Calculated properties

| formula | space group | system | method | remark | result |
|---|---|---|---|---|---|
| thermal ALD of Rh on Rh(100) from Rh(MeCp)(chd), then O$_{3}$ | - | doses: 10 Pa for 2 s then 100 Pa for 10 s, with 5 s purges, chd: 1,3-cyclohexadiene | a mean-field microkinetic model on optB88-vdW//rev-vdW-DF2 (worse than guessing on published processes) | this model missed its lab check; the model has no sink for the precursor's carbon, so any that stays limits growth; saturation is unsure, as dense layers rebuild the surface; self-limited growth | net Rh GPC at 200 °C 1.7 atoms/nm²; net Rh GPC at 300 °C 3.3 atoms/nm²; net Rh GPC at 400 °C 3.5 atoms/nm² |
| CoSi$_{2}$ (cobalt silicide) | Fm$\bar{3}$m | (111) cleavage with In replacing Si atoms at the fracture plane, C1 fluorite type, In density 2.05 nm⁻² (1/4 planar primitive cells), cell kept neutral, split between atomic planes 1.53 Å apart, Si as the outermost layer on each side | r2SCAN meta-GGA | - | unrelaxed cleavage energy at full separation 3.138 J/m² |
| exit-channel complex of the gas-phase MoOCl$_{4}$ + Ga(CH$_{3}$)$_{3}$ → MoO(CH$_{3}$)Cl$_{3}$ + Ga(CH$_{3}$)$_{2}$Cl ligand exchange | - | singlet state | ωB97M-V//ωB97X-D3(BJ) | not checked against measurements | enthalpy relative to the separated reactants at 298 K -138.3 kJ mol⁻¹ |
| GaN(0001) with 0.75 ML OH and 0.25 ML H$_{2}$O together capping every top Ga atom | - | C atom (in C2H5Zn; bonded to 2 H, C and Zn) of the adsorbed product of the step O-H* + ZnEt2 → O-ZnEt* + C2H6, coverage = 0.95/nm2 | r2SCAN+rVV10 | the slab has an unscreened polarization field; the surface is metastable, as it has a lower form; the product may have lower forms | bond length d(C-H) 1.09 Å; C-C bond distance 1.53 Å; bond length d(C-Zn) 1.95 Å; Δz above the uppermost heavy atom of the adsorbate-free surface 3.0 Å |
| tetragonal (P42/nmc) ZrO2 with N on 1.56% of the anion sites and H on 1.56% of the anion sites | - | stress-free, Zr32O62NH cell | r2SCAN meta-GGA | the same calculation in r2SCAN+rVV10 missed its lab check | energy relative to the polar orthorhombic Pca2_1 phase 29.3 meV per formula unit |
| alpha-quartz GeO$_{2}$ | P3$_{1}$21 | defect pair of Ge-site Al and O-site N, energetically preferred configuration in each charge state | DD-r2SCAN | the supercell may bias an open shell's anisotropy; not checked against measurements | lowest eigenvalue of the elastic dipole tensor in charge state 0 (positive for lattice expansion) 0.2 eV; middle principal value of the elastic dipole tensor P$_{ij}$ at q = 0 (positive = expands the crystal) 2.0 eV; highest principal component of the elastic dipole tensor, P$_{max}$ (charge state 0, positive for expansion of the host) 4.4 eV |
| hydroxylated m-HfO$_{2}$($\bar{1}$11) slab with 2.3 singly coordinated and 2.3 bridge-bonded OH groups per nm² of surface | - | Ti atom (in C6H15O3Ti; bonded to 3 O, and to 2 O of the surface) of the adsorbed product of the step O-Ti(OiPr)3* + H2O → O-Ti(OH)(OiPr)2* + iPrOH (earlier: Ti(OiPr)4 binds at O-H and loses OiPr as iPrOH), coverage = 0.76/nm2 | HSE06 ΔSCF on r2SCAN+rVV10 geometries | its lab check passed, but had no case like this; its calibration, in a metal, may not carry over; the product may have lower forms; less sure for a transition metal in a compound | Ti 2p3/2 core-level binding energy (CLBE, from the surface's pre-adsorption vacuum level, aligned to one measured peak) 462.69 eV |
| the reaction Ni(dmap)2* → Ni(CH3N(CH3)CHCH(CH3)O)(dmap)* + H* on Ni/Si-terminated NiSi(111) precovered with 3.9 I per nm² | - | 1.54 nm² cell, dmap: 1-dimethylamino-2-propoxide | rev-vdW-DF2 | the barrier may be far too high, as the path may not begin at the reactant's lowest pose; the layer rearranges into a higher form than its reference, and a lower one may exist | carbon-hydrogen distance in the activated complex (bond being broken) 2.29 Å; magnitude of the imaginary frequency at the transition state in the rigid-slab approximation 109 cm⁻¹; q$_{Bader}$(ads) at the TS -1.30 e; zero-point energy correction to the forward activation energy -0.12 eV |